First-principles data

formula & space group & case & method & remark & result \\
\hline
bixbyite In$_{2}$O$_{3}$ & - & boron-on-oxygen substitution, 1×10²⁰ cm⁻³ defects in the +5 charge state, B displaced on relaxation into an interstitial–vacancy-like pair, without phonon–carrier scattering & PBEsol (partly with r2SCAN force constants) + T-matrix and Boltzmann transport & the same calculation in r2SCAN missed its lab check on dopants that give free carriers; the defect's scattering is probably a little low & average phonon-defect scattering rate at 0.5 THz 0.44 ns⁻¹; average phonon-defect scattering rate at 1 THz 7.5 ns⁻¹; average phonon-defect scattering rate at 1.5 THz 44 ns⁻¹; average phonon-defect scattering rate at 2 THz 160 ns⁻¹; average phonon-defect scattering rate at 3 THz 190 ns⁻¹; average phonon-defect scattering rate at 4 THz 170 ns⁻¹ \\
monoclinic HfO$_{2}$ & P2$_{1}$/c & cobalt-on-hafnium substitution, defect conc. 1E20/cm3, q = -2, 3 unpaired e⁻, excl. free-carrier scattering & r2SCAN + T-matrix and Boltzmann transport & this method missed its lab check on dopants that give free carriers; the defect's scattering is probably a little low; leaves out scattering by the defect's spin or reorientation; the host's anharmonic force constants fit less well than usual & average phonon-defect scattering rate at 1.5 THz 4.2 ns⁻¹; average phonon-defect scattering rate at 2 THz 15 ns⁻¹; average phonon-defect scattering rate at 3 THz 48 ns⁻¹; average phonon-defect scattering rate at 4 THz 57 ns⁻¹; average phonon-defect scattering rate at 6 THz 48 ns⁻¹; average phonon-defect scattering rate at 8 THz 78 ns⁻¹ \\
rhombohedral zinc indium gallium oxide ZnInGaO$_{4}$ & R3m & germanium-on-zinc substitution, ordered approximant, net defect charge +2 e, 1×10²⁶ defects/m³, e-ph scattering omitted & r2SCAN + T-matrix and Boltzmann transport & this method missed its lab check on dopants that give free carriers; the defect's scattering is probably a little low; the real, disordered material conducts heat much less well & average phonon-defect scattering rate at 0.5 THz 0.020 ns⁻¹; average phonon-defect scattering rate at 1 THz 0.48 ns⁻¹; average phonon-defect scattering rate at 1.5 THz 4.1 ns⁻¹ \\
wurtzite InN & - & hafnium-on-indium substitution, charge state +1, free-carrier scattering neglected, defect concentration 1 × 10²⁰ cm⁻³ & r2SCAN + T-matrix and Boltzmann transport & this method missed its lab check on dopants that give free carriers; the defect's scattering is probably a little low & average phonon-defect scattering rate at 0.5 THz 0.0095 ns⁻¹; average phonon-defect scattering rate at 1 THz 0.15 ns⁻¹; average phonon-defect scattering rate at 1.5 THz 0.70 ns⁻¹; average phonon-defect scattering rate at 2 THz 2.1 ns⁻¹; average phonon-defect scattering rate at 3 THz 6.1 ns⁻¹; average phonon-defect scattering rate at 4 THz 5.6 ns⁻¹ \\
cubic GaAs & - & interstitial zinc atom, 1 × 10²⁰ cm⁻³ defects in the +1 charge state, 1 unpaired electron each, excluding scattering by free carriers & r2SCAN + T-matrix and Boltzmann transport & this method missed its lab check on dopants that give free carriers; the defect's scattering is probably a little low; leaves out scattering by the defect's spin or reorientation & average phonon-defect scattering rate at 0.5 THz 0.031 ns⁻¹; average phonon-defect scattering rate at 1 THz 0.82 ns⁻¹; average phonon-defect scattering rate at 1.5 THz 19 ns⁻¹; average phonon-defect scattering rate at 2 THz 71 ns⁻¹; average phonon-defect scattering rate at 3 THz 34 ns⁻¹; average phonon-defect scattering rate at 4 THz 49 ns⁻¹ \\